Calculated properties

Crystal, Symmetry, System, Functional, Remark, Gallium-69 contact hyperfine constant [MHz], ⁶⁹Ga anisotropic hyperfine parameter b (A∥ = a + 2b) [MHz]
wurtzite GaN, No. 186, "pair made of a Mn dopant on a Ga site and a Li dopant on a Ga site, charge -2, spin 2, about Cs symmetry, nucleus: Ga with 4 N at 1.93 to 1.96 Å, 3.23 Å from the atom with the most spin, mean of 2 alike", DD-PBE0 on HSE06 geometries, the isotropic part lacks core polarization, 13.2, 0.73
β-Ga2O3, No. 12, "Rh dopant on a Ga site, charge +2, spin 1, on the Ga site with 6 O at a mean 2.00 Å, about Cs symmetry, nucleus: Ga with 6 O at 1.91 to 2.10 Å, 3.12 Å from the atom with the most spin, mean of 2 alike", r2SCAN on HSE06 geometries, the isotropic part lacks core polarization; in a test radical the isotropic part was over 25% off the all-electron value, -13.7, 0.31